Calculated properties

Task: estimate the r2SCAN result for the (21-31) twin boundary in hcp ruthenium containing nickel impurities (substitutional at Ru site, 1.07 solute atoms/nm²).
Answer: smallest distance between an nickel atom and any ruthenium atom 2.36 Å, Bader charge on the nickel solute -0.02 e and normal expansion relative to the clean grain boundary -0.04 Å